PtAu(101̄0) slab [R3̄m], 5.7 Å thick layer by r2SCAN (remark: doubtful: it includes the strain energy of another functional's geometry) => surface energy 1.44 J/m²
rutile-type SiO₂(001) slab, 12.1 Å thick layer by SevenNet-l3i5+D3(BJ) (machine-learned potential) => surface energy 2.96 J/m²; vs experimental value: SiO2 (phase not stated): mean surface energy 0.287 J/m² (surface free energy in vacuo)